| Crystal | Space group | System | Theory | Remark | Defect formation enthalpy ΔH_f [eV] |
|---|---|---|---|---|---|
| Al₆P₃As₂Sb | Cm, no. 8 | neutral As monovacancy (site 1 of 2), 36-atom cell, from the pure elements | HSE06 | doubtful: it includes the strain energy of another functional's geometry | 4.20 |
| Mg2FeRh4Ge | P4/mmm | neutral Rh-on-Mg antisite (site 1 of 2), 32-atom cell, from the pure elements | r2SCAN+rVV10 | - | 1.96 |
| Sr2Mg5Si3 | P4mm | neutral Si vacancy (site 2 of 3), 30-atom cell, from the pure elements | TM | doubtful: it includes the strain energy of another functional's geometry | 1.48 |
| BaAgI₃ (barium silver iodide) | C2/m, no. 12 | neutral I monovacancy (next to 2 Ag), 30-atom cell, from the pure elements | r2SCAN | doubtful: it includes the strain energy of another functional's geometry | 3.43 |
| Hf2Ru6C | Fm-3m | neutral Ru vacancy, 36-atom cell, from the pure elements | HSE06 | doubtful: it includes the strain energy of another functional's geometry | 2.35 |
| BaH₄O₃ | Pmc2₁, no. 26 | neutral interstitial O, 32-atom cell, from the pure elements | SevenNet-l3i5 (machine-learned potential) | - | 0.94 |
| Sr2CoReO6 | P21/c | neutral Co-on-Sr antisite, 40-atom cell, from the pure elements | WC | not the ground state; doubtful: it includes the strain energy of another functional's geometry | 6.92 |
| Sb2Se | P-3m1 | neutral Se vacancy (6-fold site), 36-atom cell, Se-rich | r2SCAN+D3(BJ)-ATM+SOC | doubtful: it includes the strain energy of another functional's geometry | 1.87 |
| CaLa₃Pt₈ intermetallic | R3m, no. 160 | neutral Pt monovacancy (site 2 of 4), 48-atom cell, from the pure elements | r2SCAN | - | 2.53 |
| Cs4HClBr2 | P2/m | neutral H vacancy, 32-atom cell, from the pure elements | r2SCAN+D3(BJ)-ATM | - | 0.72 |
| Nb₅Fe₄Si₄ (niobium iron silicide) | I4/m, no. 87 | neutral antisite Nb on the Si sublattice, 26-atom cell, from the pure elements | mBEEF | doubtful: it includes the strain energy of another functional's geometry | 3.96 |
| ZrPt2Se4Te2 | P3m1 | neutral Zr vacancy, 36-atom cell, from the pure elements | r2SCAN+D3(BJ) | - | 5.08 |